Calculated properties

alpha-quartz GeO2 [P3121], Al on Ge's site
functional: DD-RSH-CAM
remark: this method missed its lab check
highest stable charge: 3 e
lowest stable charge: -1 e

elementary step CH3N* → CH2N* + H* at the Al/Ir-terminated (110) surface of IrAl
functional: RPBE//rev-vdW-DF2
activation barrier from the adsorbed reactant: 0.89 eV

CH2CO* fragmentation step giving CH2* + CO* on an Ru(0001) slab
functional: optB88-vdW//rev-vdW-DF2
remark: not checked against measurements
reaction energy (each species adsorbed separately): -0.63 eV

gaseous ReOF2⁺, triplet, cation of: difluorooxorhenium
functional: ωB97M-V//ωB97X-D3(BJ)
remark: the singlet is spin-contaminated, so the true gap may differ much; a ground state's spin is unsure
electronic energy of the singlet relative to the triplet: 0.07 eV

CH3C(CH2)CH2 adsorbed on N-terminated ε-TaN(10-11)
functional: RPBE//rev-vdW-DF2
remark: the same calculation in rev-vdW-DF2 missed its lab check
formation energy (against CH4(g) and H2(g)): 3.39 eV

SiH3F adsorbed on Si-terminated TaSi2(10-12)
functional: detailed balance with unit sticking on rev-vdW-DF2
remark: this method missed its lab check on binding energies; some starts fell apart, so it may be short-lived
log10 of the desorption rate constant in s⁻¹ (200 °C): 6.7
log10 of the desorption rate constant in s⁻¹ (300 °C): 8.5
log10 of the desorption rate constant in s⁻¹ (400 °C): 9.7

borophosphosilicate glass (Si28B6P4O75, B:P:Si = 3:2:14), reaction P-O + NH3 → P-NH2 + H-O of one molecule with one P-O bond, at one 1.56 Å bond picked for a low transition state, with the attacked P bonded to 4 O, and the leaving O to 1 B and 1 P at an angle of 110° to the bond, at the transition state
functional: r²SCAN+rVV10
remark: the glass is a bond-switching model; other bonds change too; the highest of 2 saddles
Bader charge of the attacked P: 3.70 e
Bader charge of the leaving O: -1.41 e
Bader charge of the molecule's N: -1.43 e
Bader charge of the transferred H: 0.58 e

polar orthorhombic Hf0.5Zr0.5O2 (space group 29) with cation-site Al at 6.25% and compensating O vacancies on 1.56% of the O sublattice, Hf15Zr15Al2O63 SQS (one configuration), (111) film, in-plane strain 0% biaxial, single domain, long axis labelled 1, polarization axis labelled 3 with its sense taken from the fluorite parent
functional: r²SCAN+rVV10
remark: not checked against measurements
piezoelectric constant d33,f of a clamped film (along its normal): -3.66 pm/V

beta-Si3N4, Ge–C complex (Ge_Si–C_N), charge 0, spin 1/2, on the N site with 3 Si at a mean 1.73 Å, about Cs symmetry, nucleus: Si with 3 N at 1.73 Å and 1 C at 1.80 Å, 1.8 Å from the atom with the most spin, mean of 2 alike
functional: HSE06
net spin on the atom (in its Voronoi cell): 0.018 electrons
net s spin on the atom (in its PAW sphere): -0.004 electrons
net p spin on the atom (in its PAW sphere): -0.005 electrons
net d spin on the atom (in its PAW sphere): 0.011 electrons

HCl on fluorinated wurtzite ZnO(0001) (5.6 bridging F/nm²), coverage 0.92 per nm², reacted: split into Cl (on Zn) and H (on O), 1 Cl-H bond opened
functional: r²SCAN+rVV10
remark: not checked against measurements; the slab has an unscreened polarization field
reactive adsorption energy from the gas (negative if exothermic): -1.55 eV

gaseous SeCl(OEt)⁺, doublet, cation of: chloro(ethoxo)selenium
functional: ωB97X-D3(BJ)
Se-Cl distance: 2.079 Å
Se-O distance: 1.686 Å
Cl-Se-O angle: 106 degrees

O-transfer step from adsorbed HCHO to the Pt(111) surface, HCHO* → CH2* + O*
functional: rev-vdW-DF2
remark: this method missed its lab check
activation barrier from the adsorbed reactant: 1.49 eV
energy of the transition state relative to the gas-phase reactant: 0.78 eV